{"compound": "isolated Au atom on suspended single-layer h-BN containing a V_B, strained 6% biaxially in tension", "method": "HSE06+rVV10 on r2SCAN+rVV10 geometries", "remark": "the same calculation in r2SCAN+rVV10 missed its lab check", "E_ads at the most favorable site, referenced to the isolated atom, positive for binding [eV]": 4.42, "transition-state energy relative to the isolated atom, for passage through the sheet [eV]": -4.02, "energy relative to an adatom on the pristine sheet at its deepest site [eV]": -4.00, "E_TS for penetration vs. adatom on the pristine sheet [eV]": -3.59}
{"compound": "Lu-doped Pbcn HfO₂ (6.25 cat.% Lu) with compensating O vacancies on 1.56% of O sites", "system": "stress-free, Hf₃₀Lu₂O₆₃ SQS supercell, one configuration", "method": "r2SCAN+rVV10", "Q_Bader(Lu), mean [e]": 2.22, "Q_Bader(Hf), mean [e]": 2.73, "Q_Bader(O), mean [e]": -1.37}
{"compound": "amorphous mixed oxide of indium, gallium and zinc in the atomic proportions 1:1:2", "system": "O atom (neighbours Ga at 1.81 Å (which has 3 O), In at 2.10 Å (6 O), In at 2.25 Å (6 O); 2.85 Å from the defect) at an O vacancy (charge +1; the missing O was bonded to 1 Ga and 3 Zn; nearest metals Ga at 1.8 Å, Zn at 2.1 Å, Zn at 2.2 Å, Zn at 2.2 Å and In at 2.9 Å)", "method": "r2SCAN", "remark": "a learned potential made the glass; it may ionize in a larger cell; this form is never the stable one in HSE06", "atomic s spin population ρ_s in the PAW sphere [electrons]": 0.005, "spin-up minus spin-down p occupancy of the atom's PAW sphere [electrons]": 0.055}
{"compound": "Cu_2/RuAl(110) (clean surface)", "system": "lowest-lying isomer found, unreacted with the support", "method": "RPBE", "remark": "the same calculation in r2SCAN+rVV10 missed its lab check", "average adatom–adatom binding energy per atom of the cluster, isolated-adatom reference (positive = attractive) [eV]": 0.12, "detachment energy of one atom to an isolated adatom [eV]": 0.24, "E/atom above the bulk metal [eV]": 0.24, "mean adsorption energy per atom relative to free atoms (positive = exothermic) [eV]": 2.80}
{"compound": "bare (111)-oriented rhodium surface", "system": "O atom (bonded to 2 O, and to Rh of the surface) of intact adsorbed O3, 1.01 nm⁻² coverage", "method": "r2SCAN on r2SCAN+rVV10 geometries", "remark": "at best metastable, as a reacted form is lower", "O Bader charge (ground state) [e]": -0.10, "Bader charge on O in the core-hole state, including the charge of the hole [e]": -0.11, "adsorbate Bader electron gain in the core-hole state (overstates charge transfer)": 0.86}
{"compound": "LaCu₂Si₂", "space_group": "I4/mmm", "system": "cell and coordinates from the r²SCAN meta-GGA", "method": "r2SCAN + spin-orbit coupling", "ρ₀λ product along a (constant mean free path approximation) [×10⁻¹⁶ Ω m²]": 16.4, "c-axis ρ₀λ figure of merit in the constant-mean-free-path approximation [×10⁻¹⁶ Ω m²]": 13.5, "resistivity-mean free path product ρλ in the constant-λ approximation (from the orientationally averaged conductivity) [×10⁻¹⁶ Ω m²]": 15.3}
{"compound": "C", "space_group": "Fd3̄m", "system": "H–vacancy complex (Hᵢ–v_C), charge state -1, C_3v symmetry", "method": "PBEsol at r2SCAN's lattice", "length of the defect's H-C bond [Å]": 1.093}
{"compound": "a-Ta₂O₅", "system": "reaction Ta-O + NH3 → Ta-NH2 + H-O of one molecule with one Ta-O bond, one bond chosen as representative, 2.02 Å long, coordination 6 O at the attacked Ta and 2 Ta at the leaving O, angle at that O 167°", "method": "r2SCAN+rVV10", "remark": "a learned potential made the glass; other bonds change too; rough, as the saddle's unstable mode wasn't resolved; the attacked bond doesn't fully break; a higher saddle may lie on the way", "ZPE correction to the barrier measured from the separated reactants (free gas and empty glass) [eV]": 0.06}
{"compound": "an extra Mo atom in amorphous W2C", "system": "relaxed from the largest voids, mean over sites", "method": "PBEsol on r2SCAN geometries", "remark": "not checked against measurements; a learned potential made the glass", "dissolution energy relative to bulk Mo [eV]": 0.65}
{"compound": "gas-phase dissociation MoEtCl3 → MoEtCl2 + Cl", "method": "PBE0-D3(BJ)//ωB97X-D3(BJ)", "remark": "not checked against measurements", "bond cleavage energy at 0 K [eV]": 3.77}
{"compound": "free-standing (010) slab of monoclinic (P21/c) HfO₂ with 6 cation layers", "system": "in-plane lattice constants optimized, areas taken before relaxation, unpassivated", "method": "r2SCAN+rVV10", "remark": "not checked against measurements", "lower principal in-plane strain from the bulk's lattice (positive if tensile) [%]": -2.09, "higher principal in-plane strain from the bulk's lattice (positive if tensile) [%]": 0.21, "energy gained by relaxing the in-plane lattice [meV per cation]": 14.5}
{"compound": "Lu₂Au", "space_group": "Pnma", "system": "after r2SCAN structural relaxation, unit cell with b < a < c", "method": "r2SCAN + spin-orbit coupling", "specific Sharvin conductance, (001) plane [×10¹⁵ S/m²]": 0.166, "specific Sharvin conductance, (100) plane [×10¹⁵ S/m²]": 0.134, "specific Sharvin conductance, (010) plane [×10¹⁵ S/m²]": 0.212, "specific Sharvin conductance, (110) plane [×10¹⁵ S/m²]": 0.198, "specific Sharvin conductance, (101) plane [×10¹⁵ S/m²]": 0.153, "specific Sharvin conductance, (011) plane [×10¹⁵ S/m²]": 0.210}
{"compound": "Mn at the Σ27 (115)[1-10] symmetric tilt grain boundary in fcc Cu", "system": "number of solute atoms per unit GB area = 1.0 nm⁻²", "method": "RPBE", "remark": "the same calculation in r2SCAN missed its lab check; may depend on the cell's size", "ΔE_seg of the lowest-energy segregation site vs. the most stable bulk Cu site (negative = favourable) [eV]": -0.19}
{"compound": "gaseous W(CO)5(NCMe)⁻", "system": "doublet, in loosely held pieces, anion of: (acetonitrile)pentacarbonyltungsten", "method": "ωB97X-D3(BJ)", "minimum internuclear distance r_min(W–C) [Å]": 1.950, "W-N internuclear distance [Å]": 6.792}
{"compound": "gaseous Ph", "system": "name: phenyl radical", "method": "binary-encounter-Bethe (BEB) theory on Hartree-Fock orbitals with an ωB97M-V threshold", "remark": "not checked against measurements", "electron energy E_max at peak ionization cross section [eV]": 74}
{"compound": "the gas-phase dissociative ionization e⁻ + MoCp(CO)(NO) → MoCp(NO) + CO⁺ + 2 e⁻", "method": "r2SCAN-D4//ωB97X-D3(BJ)", "remark": "not checked against measurements; the double hybrid and the other functionals disagree; a ground state's spin is unsure", "thermochemical threshold at 0 K [eV]": 16.18}